DFT results

* InGaAs2 (P3m1): GGA-PBEsol volume 25 Å³/atom